Crystal & Symmetry & Method & Result \\
\hline
kröhnkite-type Na$_2$Cd(SeO$_4$)$_2$·2H$_2$O & - & r2SCAN & NN H–O separation 0.98 Å; NN Se–O separation 1.63 Å; NN Cd–O separation 2.26 Å; NN Na–O separation 2.36 Å \\
Au$_4$Ga$_2$Sn$_5$ & C2/m & r2SCAN & NN Au–Ga separation 2.60 Å; NN Au–Sn separation 2.84 Å; nearest-neighbour Sn–Sn distance 3.23 Å \\
Fr$_2$PtBi$_2$ & Cmcm & r2SCAN+rVV10 & NN Pt–Bi separation 2.75 Å; NN Fr–Pt separation 3.44 Å; NN Fr–Bi separation 3.93 Å \\
MgFe$_2$Br$_8$ & C2/m & r2SCAN+U+rVV10 & NN Fe–Br separation 2.29 Å; NN Mg–Br separation 2.66 Å \\
Be3AlH9 & Cc & r2SCAN & NN Be–H separation 1.41 Å; NN Al–H separation 1.69 Å \\
C10H8Cl2MnN2 & Pban & r2SCAN+rVV10 & NN H–C separation 1.08 Å; NN N–C separation 1.34 Å; nearest-neighbour C–C distance 1.38 Å; NN N–Mn separation 2.25 Å; NN Mn–Cl separation 2.53 Å \\
SrMg$_2$Si$_2$ & P2$_1$/m & r2SCAN & nearest-neighbour Si–Si distance 2.54 Å; NN Mg–Si separation 2.64 Å; NN Sr–Si separation 3.26 Å \\
Rb$_2$AgH$_3$ & Fmmm & r2SCAN+rVV10 & NN Ag–H separation 1.73 Å; NN Rb–H separation 2.87 Å \\